Relaxed structures from a DFT study of these cases:
- H2O adsorbed on a full inhibitor layer of acetic acid (bound by AcOH + OH* → C2H3O2* + H2O; 3.8 per nm²) on a disordered RuO2 layer on Ru(0001), with 3.8 OH per nm² (a model of ruthenium's native oxide)
- the reaction C2H3O2* + H2O → AcOH + OH* at a full inhibitor layer of acetic acid (bound by AcOH + OH* → C2H3O2* + H2O; 3.8 per nm²) on a disordered RuO2 layer on Ru(0001), with 3.8 OH per nm² (a model of ruthenium's native oxide)

They can include metastable forms and reference structures, such as a clean host or a free molecule. Learned potentials proposed many of the starting structures, and made any amorphous part.

A slab (C12H20O42Ru91, net moment 2 μB), relaxed in r2SCAN+rVV10 with the first 25 atoms held:
165
Lattice="13.485 0 0 -6.7425 11.6784 0 0 0 27.5" pbc="T T F"
Ru 1.348 0.779 6
Ru 4.045 0.779 6
Ru 6.742 0.779 6
Ru 9.439 0.779 6
Ru 12.136 0.779 6
Ru 0 3.114 6
Ru 2.697 3.114 6
Ru 5.394 3.114 6
Ru 8.091 3.114 6
Ru 10.788 3.114 6
Ru -1.349 5.45 6
Ru 1.348 5.45 6
Ru 4.045 5.45 6
Ru 6.742 5.45 6
Ru 9.439 5.45 6
Ru -2.697 7.786 6
Ru 0 7.786 6
Ru 2.697 7.786 6
Ru 5.394 7.786 6
Ru 8.091 7.786 6
Ru -4.046 10.121 6
Ru -1.349 10.121 6
Ru 1.348 10.121 6
Ru 4.045 10.121 6
Ru 6.742 10.121 6
Ru 5.38 1.563 8.034
Ru 1.354 3.893 8.027
Ru 6.746 3.858 8.033
Ru 9.421 3.873 8.015
Ru -2.669 6.238 8.016
Ru -0.016 6.241 8.03
Ru 2.723 6.236 8.04
Ru 5.385 6.24 8.035
Ru 8.093 6.266 8.012
Ru -4.046 8.544 8.029
Ru 6.738 8.549 8.024
Ru 1.351 8.574 8.045
Ru -5.378 10.915 8.034
Ru -2.697 10.9 8.047
Ru 0.008 1.541 8.062
Ru 8.101 1.548 8.082
Ru 10.773 1.537 8.076
Ru 2.687 1.557 8.093
Ru -1.357 3.898 8.051
Ru 4.055 3.89 8.066
Ru -1.343 8.579 8.072
Ru 4.08 8.588 8.083
Ru -0.017 10.875 8.077
Ru 2.702 10.886 8.101
Ru 5.382 10.918 8.051
Ru 6.785 5.42 9.991
Ru 9.458 5.448 9.985
Ru 1.343 5.52 10.023
Ru 6.785 10.229 10.032
Ru 6.686 0.748 10.108
Ru 5.451 3.069 10.143
Ru 10.739 3.098 10.055
Ru -0.029 3.187 10.059
Ru 4.097 5.454 10.127
Ru -2.701 7.773 10.107
Ru 0.003 7.783 10.13
Ru 2.768 7.768 10.105
Ru -4.043 10.109 10.065
Ru 1.307 0.815 10.211
Ru 4.056 0.868 10.185
Ru 9.424 0.858 10.23
Ru 12.162 0.864 10.19
Ru 8.084 3.016 10.184
Ru 2.643 3.154 10.169
Ru -1.309 5.449 10.167
Ru 5.422 7.693 10.206
Ru 8.167 7.809 10.159
Ru 1.233 10.017 10.187
Ru -1.367 10.101 10.234
Ru 4.211 10.06 10.251
O 2.611 10.754 11.381
O -0.653 4.191 11.771
O 8.978 2.108 11.939
O 6.954 5.109 11.886
O 9.611 5.095 11.86
O 1.212 5.971 12
O -2.482 10.093 12.021
O 6.609 0.665 12.056
O 4.07 1.254 12.132
O 2.209 3.369 12.078
O 2.982 7.819 12.073
O 1.247 1.047 12.203
O 11.996 1.238 12.169
O 5.594 7.422 12.221
O 8.431 7.697 12.216
O 5.026 10.004 12.17
Ru -3.962 11.497 12.243
O 4.09 5.235 12.259
Ru 6.762 8.943 12.273
Ru 6.48 11.428 12.267
Ru 4.088 3.19 12.442
Ru 7.016 2.532 12.651
Ru -2.121 5.445 12.704
Ru -0.209 7.412 12.671
Ru -2.94 8.11 12.66
Ru 1.777 9.308 12.733
O -5.442 10.318 12.718
Ru -0.634 10.512 12.804
Ru 0.794 4.375 13.121
Ru 8.278 5.823 13.11
Ru 5.792 5.762 13.243
Ru 2.676 6.34 13.236
O 5.662 3.642 13.46
H 4.14 9.666 13.492
O -1.314 8.68 13.559
O 11.059 3.754 13.695
O 8.199 3.914 13.655
O -3.376 6.524 13.747
O -0.502 5.751 13.782
O 1.315 7.748 13.843
O 0.839 10.423 13.873
Ru 11.947 2.036 14.033
Ru 9.545 2.533 13.953
O 0.16 2.844 13.987
O 3.343 9.65 14.088
O 12.962 0.032 14.342
O 7.744 1.538 14.337
O -3.7 11.379 14.292
O 10.408 0.918 14.352
O 7.151 6.474 14.449
O 3.428 2.898 14.51
O 4.316 6.532 14.502
O -1.454 11.466 14.454
O 6.243 9.483 14.57
O 2.163 4.764 14.704
H 3.422 8.936 14.778
C -2.62 11.516 14.932
C 6.035 10.618 15.032
C 2.787 3.716 15.179
C 7.254 1.568 15.606
C 4.347 6.987 15.751
O 9.689 3.078 15.911
O 6.373 2.31 15.954
O 11.878 2.574 16.021
O 3.642 7.926 16.084
H 8.923 0.336 16.164
H 4.467 11.047 16.347
H 0.599 11.275 16.313
C 4.016 0.057 16.413
H 5.447 5.247 16.397
C 5.53 10.804 16.426
C 7.896 0.525 16.471
C 10.805 3.029 16.509
H 2.991 0.289 16.692
H 4.698 0.857 16.699
C 2.62 3.509 16.65
C 5.274 6.283 16.689
H 6.239 6.791 16.65
H 1.671 2.982 16.789
H -2.408 10.819 16.915
H 6.03 11.65 16.897
H 3.434 2.908 17.048
H 5.647 9.891 17.002
H 2.543 4.469 17.157
H 7.828 0.821 17.516
H 4.874 6.353 17.698
H -2.344 4.62 17.841
C 10.85 3.569 17.904
H 9.869 3.51 18.368
H 11.599 3.042 18.491

A slab (C12H20O42Ru91, net moment 2.6 μB), relaxed in r2SCAN+rVV10 with the first 25 atoms held:
165
Lattice="13.485 0 0 -6.7425 11.6784 0 0 0 27.5" pbc="T T F"
Ru 1.348 0.779 6
Ru 4.045 0.779 6
Ru 6.742 0.779 6
Ru 9.439 0.779 6
Ru 12.136 0.779 6
Ru 0 3.114 6
Ru 2.697 3.114 6
Ru 5.394 3.114 6
Ru 8.091 3.114 6
Ru 10.788 3.114 6
Ru -1.349 5.45 6
Ru 1.348 5.45 6
Ru 4.045 5.45 6
Ru 6.742 5.45 6
Ru 9.439 5.45 6
Ru -2.697 7.786 6
Ru 0 7.786 6
Ru 2.697 7.786 6
Ru 5.394 7.786 6
Ru 8.091 7.786 6
Ru -4.046 10.121 6
Ru -1.349 10.121 6
Ru 1.348 10.121 6
Ru 4.045 10.121 6
Ru 6.742 10.121 6
Ru 5.38 1.564 8.032
Ru 1.354 3.894 8.026
Ru 6.746 3.86 8.035
Ru 9.421 3.873 8.015
Ru -2.669 6.239 8.017
Ru -0.016 6.241 8.031
Ru 2.723 6.238 8.045
Ru 5.385 6.239 8.037
Ru 8.092 6.266 8.013
Ru -4.045 8.544 8.028
Ru 6.739 8.547 8.025
Ru 1.352 8.572 8.045
Ru -5.377 10.915 8.033
Ru -2.698 10.9 8.047
Ru 5.381 10.919 8.047
Ru 0.01 1.54 8.063
Ru 8.101 1.548 8.08
Ru 10.773 1.539 8.074
Ru 2.685 1.555 8.089
Ru -1.357 3.899 8.051
Ru 4.053 3.892 8.066
Ru -1.342 8.578 8.073
Ru 4.078 8.585 8.083
Ru -0.02 10.876 8.074
Ru 2.701 10.887 8.102
Ru 6.784 5.421 9.996
Ru 9.458 5.448 9.986
Ru 1.343 5.521 10.026
Ru 6.785 10.225 10.024
Ru 6.685 0.749 10.107
Ru 5.451 3.071 10.142
Ru 10.738 3.1 10.055
Ru -0.028 3.188 10.058
Ru 4.096 5.457 10.133
Ru -2.7 7.773 10.107
Ru 0.005 7.786 10.132
Ru 2.772 7.77 10.118
Ru -4.043 10.109 10.065
Ru 1.306 0.813 10.226
Ru 4.057 0.87 10.184
Ru 9.424 0.862 10.227
Ru 12.158 0.863 10.185
Ru 8.082 3.017 10.181
Ru 2.639 3.152 10.166
Ru -1.308 5.45 10.172
Ru 5.424 7.694 10.202
Ru 8.171 7.809 10.158
Ru 1.233 10.02 10.179
Ru -1.366 10.1 10.236
Ru 4.211 10.061 10.237
O 2.611 10.76 11.368
O -0.646 4.199 11.768
O 8.968 2.094 11.945
O 6.936 5.117 11.894
O 9.612 5.09 11.859
O 1.208 5.976 12.002
O -2.484 10.087 12.024
O 6.607 0.664 12.055
O 4.081 1.264 12.13
O 2.212 3.37 12.076
O 2.992 7.817 12.099
O 5.047 10.012 12.147
O 1.26 1.058 12.216
O 11.999 1.228 12.166
O 5.6 7.431 12.22
O 8.435 7.691 12.218
Ru -3.947 11.503 12.238
O 4.084 5.248 12.272
Ru 6.776 8.942 12.276
Ru 6.507 11.435 12.255
Ru 4.086 3.202 12.436
Ru 7.009 2.53 12.649
Ru -2.121 5.435 12.713
Ru -0.22 7.412 12.668
Ru -2.939 8.1 12.666
Ru 1.768 9.301 12.713
O -5.417 10.319 12.707
Ru -0.637 10.506 12.809
Ru 0.809 4.384 13.12
Ru 8.274 5.818 13.109
Ru 5.782 5.79 13.261
Ru 2.665 6.339 13.262
H 4.136 9.813 13.336
O 5.656 3.641 13.457
O 8.203 3.907 13.647
O -1.317 8.678 13.567
O 11.046 3.719 13.673
O -0.503 5.75 13.784
O -3.377 6.513 13.751
O 1.303 7.763 13.834
O 0.852 10.442 13.862
Ru 11.942 2.02 14.025
Ru 9.526 2.512 13.954
O 0.131 2.846 13.96
O 3.378 9.808 14.009
H 3.259 10.764 14.213
O 10.389 0.874 14.347
O -3.699 11.394 14.29
O 6.216 11.639 14.331
O 7.723 1.537 14.352
O 3.424 2.9 14.512
O 7.169 6.474 14.453
O 4.287 6.555 14.51
O 6.322 9.405 14.51
O -1.454 11.469 14.456
O 2.142 4.749 14.704
C -2.621 11.537 14.931
C 6.1 10.529 15
C 2.858 3.765 15.19
C 7.222 1.594 15.615
C 4.161 6.894 15.82
O 6.349 2.354 15.943
O 9.683 3.058 15.909
O 11.871 2.546 16.015
O 3.115 7.322 16.234
H 0.626 11.278 16.249
H 8.902 0.45 16.306
H 6.174 7.333 16.342
C 4.009 0.113 16.405
C 5.667 10.673 16.424
H 4.682 11.143 16.432
C 7.836 0.554 16.504
C 10.801 3.007 16.505
H 5.761 5.647 16.513
H 2.983 0.352 16.673
H 4.685 0.925 16.674
C 2.915 3.709 16.681
C 5.378 6.66 16.658
H 5.621 9.705 16.914
H -2.412 10.891 16.934
H 6.352 11.344 16.945
H 2.044 3.14 17.02
H 3.824 3.205 17.003
H 2.834 4.713 17.095
H 7.646 0.799 17.546
H 5.117 6.827 17.701
H -2.333 4.599 17.83
C 10.853 3.551 17.898
H 9.872 3.5 18.363
H 11.599 3.021 18.485

A slab (C10H16O40Ru91, net moment 3.2 μB), relaxed in r2SCAN+rVV10 with the first 25 atoms held:
157
Lattice="13.485 0 0 -6.7425 11.6784 0 0 0 27.5" pbc="T T F"
Ru 1.348 0.779 6
Ru 4.045 0.779 6
Ru 6.742 0.779 6
Ru 9.439 0.779 6
Ru 12.136 0.779 6
Ru 0 3.114 6
Ru 2.697 3.114 6
Ru 5.394 3.114 6
Ru 8.091 3.114 6
Ru 10.788 3.114 6
Ru -1.349 5.45 6
Ru 1.348 5.45 6
Ru 4.045 5.45 6
Ru 6.742 5.45 6
Ru 9.439 5.45 6
Ru -2.697 7.786 6
Ru 0 7.786 6
Ru 2.697 7.786 6
Ru 5.394 7.786 6
Ru 8.091 7.786 6
Ru -4.046 10.121 6
Ru -1.349 10.121 6
Ru 1.348 10.121 6
Ru 4.045 10.121 6
Ru 6.742 10.121 6
Ru 5.387 1.559 8.039
Ru 1.349 3.891 8.031
Ru 6.74 3.875 8.034
Ru 9.429 3.884 8.006
Ru -2.677 6.237 8.024
Ru -0.025 6.24 8.034
Ru 2.718 6.236 8.048
Ru 5.385 6.238 8.046
Ru 8.086 6.263 8.023
Ru -4.047 8.544 8.03
Ru 6.74 8.55 8.021
Ru -5.377 10.916 8.031
Ru -2.698 10.902 8.044
Ru 5.383 10.919 8.045
Ru 0.014 1.543 8.064
Ru 8.091 1.546 8.064
Ru 10.785 1.54 8.055
Ru 2.687 1.561 8.091
Ru -1.356 3.903 8.054
Ru 4.048 3.89 8.065
Ru -1.346 8.581 8.072
Ru 1.349 8.578 8.053
Ru 4.075 8.589 8.075
Ru -0.011 10.878 8.087
Ru 2.693 10.873 8.087
Ru 6.768 5.428 10.028
Ru 9.439 5.443 10.001
Ru 1.331 5.521 10.03
Ru 6.787 10.216 10.02
Ru 6.709 0.75 10.14
Ru 5.395 3.091 10.11
Ru 8.084 3.075 10.102
Ru 10.702 3.068 10.056
Ru -0.039 3.189 10.064
Ru 4.093 5.456 10.141
Ru -2.701 7.78 10.113
Ru -0.007 7.785 10.129
Ru 2.762 7.773 10.11
Ru -4.044 10.112 10.065
Ru 1.317 0.814 10.235
Ru 9.447 0.842 10.17
Ru 4.072 0.87 10.188
Ru 12.171 0.871 10.174
Ru 2.632 3.15 10.187
Ru -1.32 5.453 10.187
Ru 5.418 7.714 10.186
Ru 8.159 7.815 10.163
Ru 1.234 10.019 10.209
Ru -1.364 10.102 10.23
Ru 4.208 10.074 10.238
O 2.627 10.774 11.378
O 9.383 2.283 11.738
O -0.692 4.203 11.776
O 9.568 5.139 11.889
O 6.844 5.166 11.952
O 1.176 5.983 12.001
O -2.462 10.088 12.02
O 6.769 0.584 12.1
O 4.105 1.259 12.12
O 12.064 1.274 12.131
O 2.163 3.411 12.093
O 2.963 7.795 12.07
O 5.053 10.071 12.127
O 1.294 1.073 12.225
O 5.537 7.482 12.202
O 8.41 7.702 12.228
Ru -3.929 11.5 12.244
Ru 6.529 11.461 12.243
O 4.111 5.257 12.318
Ru 6.756 8.974 12.287
Ru 4.053 3.223 12.421
Ru 7.244 2.438 12.561
Ru -2.155 5.463 12.731
Ru -0.253 7.445 12.675
Ru -2.961 8.116 12.673
O -5.417 10.332 12.725
Ru 1.831 9.307 12.792
Ru -0.601 10.455 12.792
Ru 0.757 4.398 13.129
Ru 8.233 5.855 13.128
O 5.716 3.07 13.322
Ru 5.769 5.948 13.323
Ru 2.64 6.337 13.265
H 4.048 9.734 13.416
O 8.163 3.882 13.616
O -1.345 8.68 13.606
Ru 9.553 2.533 13.756
O 11.045 3.792 13.763
O -0.528 5.789 13.783
O -3.406 6.543 13.777
O 1.294 7.755 13.84
O 0.86 10.428 13.901
Ru 11.908 2.017 14.017
O 0.112 2.88 14.006
O 3.288 9.574 14.017
O 10.299 0.881 14.128
O 12.889 0.036 14.301
O -3.631 11.424 14.29
O -1.382 11.517 14.407
O 7.176 6.548 14.515
O 4.231 6.63 14.544
O 6.222 9.491 14.504
O 3.499 3.087 14.582
O 2.071 4.829 14.714
C -2.535 11.608 14.897
C 5.914 10.608 14.958
C 2.762 3.841 15.225
O 9.487 2.853 15.786
C 4.057 6.993 15.846
O 11.689 2.439 16.008
H 4.161 10.633 16.066
H 6.029 7.721 16.202
O 2.954 7.212 16.271
C 5.231 10.739 16.276
C 4.13 0.268 16.358
C 10.554 2.787 16.459
H 3.116 0.539 16.639
H 4.828 1.077 16.568
H 12.157 0.039 16.714
C 2.549 3.663 16.69
H 5.792 6.056 16.664
C 5.313 7.037 16.656
H 1.555 3.223 16.816
H 5.536 9.937 16.943
H -2.289 11.072 16.926
H 3.299 3.009 17.124
H 2.532 4.641 17.171
H 5.06 7.338 17.67
C 10.484 3.168 17.904
H 10.73 4.23 17.98
H 9.478 3.017 18.287
H 11.215 2.608 18.482

A slab (C10H16O40Ru91, net moment 2.2 μB), relaxed in r2SCAN+rVV10 with the first 25 atoms held:
157
Lattice="13.485 0 0 -6.7425 11.6784 0 0 0 27.5" pbc="T T F"
Ru 1.348 0.779 6
Ru 4.045 0.779 6
Ru 6.742 0.779 6
Ru 9.44 0.779 6
Ru 12.136 0.779 6
Ru 0 3.114 6
Ru 2.697 3.114 6
Ru 5.394 3.114 6
Ru 8.091 3.114 6
Ru 10.788 3.114 6
Ru -1.348 5.45 6
Ru 1.348 5.45 6
Ru 4.045 5.45 6
Ru 6.742 5.45 6
Ru 9.44 5.45 6
Ru -2.697 7.786 6
Ru 0 7.786 6
Ru 2.697 7.786 6
Ru 5.394 7.786 6
Ru 8.091 7.786 6
Ru -4.045 10.121 6
Ru -1.348 10.121 6
Ru 1.348 10.121 6
Ru 4.045 10.121 6
Ru 6.742 10.121 6
Ru 10.788 1.54 8.044
Ru -1.346 3.904 8.037
Ru 1.353 3.891 8.029
Ru 6.741 3.872 8.022
Ru 9.428 3.882 8.003
Ru -2.674 6.243 8.024
Ru -0.022 6.245 8.033
Ru 2.716 6.241 8.043
Ru 5.387 6.238 8.041
Ru 8.086 6.261 8.023
Ru -4.045 8.543 8.033
Ru 6.74 8.545 8.022
Ru -5.379 10.916 8.03
Ru -2.698 10.906 8.049
Ru 5.382 10.916 8.041
Ru 0.017 1.543 8.063
Ru 8.091 1.544 8.085
Ru 2.691 1.556 8.095
Ru 5.384 1.553 8.05
Ru 4.034 3.897 8.056
Ru -1.344 8.58 8.072
Ru 1.348 8.584 8.055
Ru 4.079 8.585 8.077
Ru -0.013 10.884 8.095
Ru 2.692 10.871 8.082
Ru 10.72 3.065 10.036
Ru 6.765 5.406 10.017
Ru 1.33 5.519 10.025
Ru 9.445 5.454 9.998
Ru 6.781 10.218 10.015
Ru 5.462 3.082 10.104
Ru -0.035 3.193 10.06
Ru 4.083 5.455 10.131
Ru -2.704 7.782 10.121
Ru -0.003 7.79 10.135
Ru 2.759 7.772 10.108
Ru -4.051 10.12 10.063
Ru 1.32 0.806 10.246
Ru 6.697 0.77 10.173
Ru 9.461 0.834 10.169
Ru 4.057 0.881 10.21
Ru 12.179 0.856 10.166
Ru 8.127 3.036 10.179
Ru 2.623 3.161 10.171
Ru -1.328 5.45 10.173
Ru 5.421 7.699 10.199
Ru 8.162 7.802 10.167
Ru 1.23 10.028 10.22
Ru -1.375 10.104 10.242
Ru 4.203 10.07 10.235
O 2.629 10.781 11.38
O 9.529 2.381 11.625
O -0.712 4.198 11.771
O 9.543 5.11 11.882
O 6.828 4.96 11.95
O 1.161 5.977 11.997
O -2.475 10.104 12.015
O 12.059 1.255 12.118
O 2.17 3.396 12.081
O 2.933 7.805 12.072
O 5.051 10.046 12.12
O 6.708 0.839 12.177
O 1.276 1.065 12.24
O 4.054 1.282 12.152
O 5.581 7.445 12.198
O 8.391 7.664 12.227
Ru 6.528 11.442 12.238
O 4.032 5.262 12.278
Ru 6.751 8.952 12.273
Ru -3.943 11.496 12.258
Ru 6.696 2.814 12.391
Ru 4.051 3.228 12.517
Ru -2.181 5.448 12.718
Ru -0.267 7.446 12.659
Ru -2.968 8.117 12.675
O -5.421 10.307 12.727
Ru 1.791 9.327 12.795
Ru -0.618 10.595 12.784
Ru 0.732 4.384 13.117
Ru 8.204 5.789 13.105
Ru 5.711 5.815 13.3
Ru 2.623 6.349 13.254
H 4.026 9.697 13.412
Ru 9.506 2.534 13.65
O 8.098 3.771 13.628
O -1.334 8.724 13.553
O 5.538 3.776 13.663
O 10.993 3.784 13.745
O -0.552 5.78 13.765
O -3.438 6.528 13.758
O 1.261 7.775 13.836
O 0.844 10.508 13.876
Ru 11.866 1.993 13.983
O 0.059 2.877 14.003
O 3.258 9.586 14.013
O 10.253 0.886 14.053
O 12.854 0.017 14.292
O -3.658 11.341 14.308
O -1.421 11.567 14.436
O 3.316 2.859 14.51
O 7.105 6.488 14.457
O 4.223 6.599 14.514
O 6.201 9.471 14.5
O 2.104 4.76 14.686
C 5.881 10.586 14.949
C -2.578 11.546 14.932
C 2.636 3.67 15.161
O 9.406 2.776 15.706
C 4.058 6.916 15.83
O 11.61 2.39 15.968
H 4.116 10.666 16.035
H 6.027 7.618 16.231
O 2.961 7.156 16.256
C 5.187 10.717 16.261
C 4.074 0.085 16.414
C 10.456 2.706 16.401
H 1.265 3.064 16.611
C 2.305 3.407 16.59
H 5.794 5.927 16.589
C 5.313 6.905 16.643
H 3.043 0.238 16.721
H 4.699 0.935 16.687
H 5.409 11.676 16.725
H 5.444 9.885 16.912
H -2.259 10.882 16.91
H 2.951 2.647 17.017
H 2.352 4.343 17.146
H 5.06 7.148 17.672
C 10.35 3.04 17.856
H 10.611 4.094 17.977
H 9.332 2.89 18.205
H 11.055 2.448 18.435
